{"formula": "Hg₂NI", "sg": "P6₃/mmc, no. 194", "xc": "PBEsol", "direction-averaged hole mass mh (harmonic mean) [m_0]": 0.555, "Voigt–Reuss–Hill shear modulus [GPa]": 12.77, "E_Hill [GPa]": 35.64, "elastic constant C11 [GPa]": 76.50, "elastic constant C12 [GPa]": 49.98}
{"formula": "YAgTeSe", "sg": "P2/m", "xc": "SCAN+rVV10", "direction-averaged hole mass mh (harmonic mean) [m_0]": 0.223}
{"formula": "CuGaSi₂O₆", "sg": "R3, no. 146", "xc": "rSCAN", "remark": "doubtful", "direction-averaged hole mass mh (harmonic mean) [m_0]": 4.692}
{"formula": "Ca₃Sc₂O₆", "sg": "I4/mmm, no. 139", "xc": "r2SCAN", "direction-averaged hole mass mh (harmonic mean) [m_0]": 1.245}